Computed values

We ran ωB97M-V/SMD//B3LYP-D4 with no outer waters on [SnCl6]2− in water (octahedral coordination, spin singlet) and found that its WBI(Sn–Cl) is 0.57. When the [SnCl(H2O)5]³⁺ complex in water (octahedral coordination, spin singlet) is calculated with ωB97M-V/SMD//B3LYP-D4 with no outer waters, the WBI(Sn–Cl) is 0.87, the smallest WBI between Sn and a coordinated water molecule is 0.40 and the maximum Sn–OH₂ Wiberg bond index is 0.41.